Calculated properties

## NbCo<sub>5</sub> (#65), (1 0 0) facet, 3.6 Å film
HSE06 results
work function: 4.1 eV

## BaLa<sub>3</sub> (#166), (11-20) facet, 11.2 Å film
r²SCAN+SOC results
work function: 2.5 eV

## VPtS<sub>4</sub> (#12)
PBEsol+DMFT results
largest lasting moment of a d shell in the paramagnet: 0.708 μB
largest instantaneous moment of a d shell: 1.899 μB

## Ti2MoS6, sheet
r²SCAN results
work function: 6.1 eV

## Au<sub>12</sub>Ag<sub>3</sub>Ga (#123), Vac<sub>Au</sub>[0] (site 5 of 5), 32-atom cell, from the pure elements
PBEsol results
formation energy: 0.4 eV

## Pd3Ni2 (C2/c), neutral Ni-on-Pd antisite (next to 6 Ni and 6 Pd), 30-atom cell, Pd-rich
HSE06 results
remark: doubtful: it includes the strain energy of another functional's geometry
formation energy: 0.1 eV

## H3OBr, neutral O vacancy in a sheet, 35-atom cell
r²SCAN+D3(BJ)-ATM results
remark: doubtful
electron affinity: 1.9 eV

## Sc8AlInBi2N4 (Imm2)
r²SCAN results
density of states within about 0.4 eV of the Fermi level: 0.459 states/eV per atom
energy of mixing from Sc4InBiN2 and Sc4AlBiN2 in the P-6m2 structure: 1.227 meV/atom

## Ag<sub>3</sub>BrI<sub>2</sub> (#44)
r²SCAN results
electron effective mass: 0.22 electron masses

## TiSiO<sub>4</sub> (titanium orthosilicate) (#65), (0 1 0) facet, 12.6 Å film
HSE06 results
computed band gap: 2.6 eV

## MgHfRhGa (#216), H<sub>i</sub>[0], 32-atom cell
HSE06 results
density of states within about 0.4 eV of the Fermi level: 0.342 states/eV per atom

## HfPd<sub>2</sub>Cu (#139), (1 0 0) facet, 9.8 Å film
HISS+SOC results
computed band gap: 0.0 eV